Simulation summary

According to r²SCAN+D4, bismuth platinum iodide (BiPtI) (P3m1) has a cell volume per atom of 29 Å^3/atom.
According to DFT-r2SCAN, Li4Pd2HF (P-3m1) has a cell volume per atom of 11 Å^3/atom.